Simulation summary

Task: estimate the r2SCAN+U+rVV10 result for NaCaMnBr5 (C2/c).
Answer: nearest-neighbour Mn–Br distance 2.50 Å, nearest-neighbour Ca–Br distance 2.83 Å and nearest-neighbour Na–Br distance 2.98 Å

Task: estimate the r2SCAN+rVV10 result for manganese antimony telluride (C2/m, #12).
Answer: nearest-neighbour Mn–Te distance 2.79 Å and nearest-neighbour Sb–Te distance 2.84 Å

Task: estimate the r²SCAN result for YMg4S5 (I4/mmm).
Answer: nearest-neighbour Mg–S distance 2.57 Å and nearest-neighbour Y–S distance 2.65 Å

Task: estimate the r2SCAN+rVV10 result for Ba2Sc2Sb2S (I4/mmm, #139).
Answer: nearest-neighbour Sc–S distance 2.45 Å, nearest-neighbour Ba–S distance 3.08 Å and nearest-neighbour Sc–Sb distance 3.18 Å

Q: What does r²SCAN give for La3Pt3In8 (C2/m)?
A: The nearest-neighbour Pt–In distance is 2.68 Å and the nearest-neighbour La–In distance is 3.29 Å.

Task: estimate the r²SCAN result for La3Pd8Zn3 (C2/m, #12).
Answer: nearest-neighbour Pd–Zn distance 2.53 Å and nearest-neighbour La–Pd distance 3.00 Å

Q: What does r2SCAN+rVV10 give for Sr3Pd2Sb3 (Cmcm)?
A: The nearest-neighbour Pd–Sb distance is 2.71 Å and the nearest-neighbour Sr–Sb distance is 3.28 Å.

Task: estimate the r²SCAN result for CaAlOsO6 (P-31c).
Answer: nearest-neighbour Os–O distance 1.88 Å, nearest-neighbour Al–O distance 1.89 Å and nearest-neighbour Ca–O distance 2.38 Å

Q: What does r2SCAN+rVV10 give for RbAg2VCl8 (P-1)?
A: The nearest-neighbour V–Cl distance is 2.24 Å, the nearest-neighbour Ag–Cl distance is 2.48 Å and the nearest-neighbour Rb–Cl distance is 3.25 Å.

Task: estimate the r²SCAN result for perovskite europium(II) titanate (Pm-3m, #221).
Answer: nearest-neighbour Ti–O distance 1.95 Å and nearest-neighbour Eu–O distance 2.76 Å

Task: estimate the r²SCAN result for Hf2Mn3Ru (P63/mmc, #194).
Answer: NN Mn–Mn separation 2.47 Å, nearest-neighbour Mn–Ru distance 2.59 Å and nearest-neighbour Hf–Mn distance 2.96 Å

Task: estimate the r²SCAN result for Ba6PdPt2Ag (R3, #146).
Answer: nearest-neighbour Ba–Pt distance 3.16 Å, nearest-neighbour Ba–Pd distance 3.18 Å and nearest-neighbour Ba–Ag distance 3.36 Å

Q: What does r²SCAN give for MgRh2B2 (I4/mmm, #139)?
A: The NN B–B separation is 1.86 Å, the nearest-neighbour Rh–B distance is 2.19 Å and the nearest-neighbour Mg–Rh distance is 2.77 Å.

Task: estimate the r2SCAN+U result for Tl3PbCu2F9 (C2, #5).
Answer: nearest-neighbour Cu–F distance 1.88 Å, nearest-neighbour Pb–F distance 2.31 Å and nearest-neighbour Tl–F distance 2.74 Å

Task: estimate the r2SCAN+rVV10 result for BaAgSeBr (R-3m, #166).
Answer: nearest-neighbour Ag–Se distance 2.73 Å and nearest-neighbour Ba–Br distance 3.16 Å

Task: estimate the r2SCAN+rVV10 result for CsBaPaS4 (I4mm, #107).
Answer: nearest-neighbour Pa–S distance 2.56 Å, nearest-neighbour Ba–S distance 3.21 Å and nearest-neighbour Cs–S distance 3.26 Å